Simulation summary

Within DFT (LDA), Mn3Ir in P63/mmc is found to have a density of states within about 0.2 eV of the Fermi energy of 1.063 states/eV per atom.
Within DFT-PBEsol, the (11-20) surface of In2CS in R3m (3.8 Å film) is found to have a specific surface energy of 0.7 J m⁻².
BaAl4(100) surface in I4/mmm (t_film = 13.7 Å) was studied in DFT-PBEsol, where its calculated band-gap energy equals 0.0 eV.
N-site H (site 1 of 3) in Ta2W3C2N3 in P3m1 (16.7% H-doped) was studied in r2SCAN+rVV10, where its density of states within about 0.4 eV of the Fermi energy equals 0.192 states/eV per atom.
A 2D sheet of SnGeSb4Te8 in P2/m (2-layer) was studied in DFT-r2SCAN, where its EA equals 4.2 eV.
Within DFT-PBEsol, a neutral Al-on-Ga antisite defect in GaAlO3 in R-3 (cell size N_atoms = 40) is found to have an avg. 1NN radial relaxation around the defect (+ outward, − inward) of -0.050 angstrom and a largest displacement of a host atom of 0.063 angstrom.
VTaO4 in F222 was studied in SCAN, where its magnetic moment per atom equals 0.3 μB per atom.
The (10-10) surface of GaSe in P63/mmc (16.3 Å film) was studied in DFT-PBE, where its mean nearest-neighbour (NN) spacing equals 2.724 angstrom, its slab thickness between the outermost nuclei equals 15.31 angstrom and its min. internuclear distance equals 2.649 angstrom.
A neutral In-on-Sb antisite defect (site 2 of 3) in In3GaAsSb3 in Pmm2 (32-site supercell, all Δμ = 0 relative to the elemental phases) was studied in DFT-PBEsol, where its formation energy E_f equals 1.2 eV.
MgCd2Se2S in P21 was studied in DFT-PBEsol, where its heat of formation equals -0.8 eV atom⁻¹.
Within DFT-PBE, MgHg2Te3(100) surface in I-4m2 (t_film = 4.6 Å) (remark: doubtful: it includes the strain energy of another functional's geometry) is found to have a specific surface energy of 0.1 J m⁻².
Within DFT-PBEsol, the (100) surface of Ga6P3Sb2As in C2 (18.4 Å film) is found to have an EA of 4.1 eV.